Computed values

With WC, we obtain for antifluorite Rb2S (Fm-3m) (at 3 GPa) a calculated smallest direct gap of 2.777 eV.
Calculations on MgMnSe2 (P-4m2, No. 115) (at 1 GPa) with PBE yield a change in volume of -2.049 %.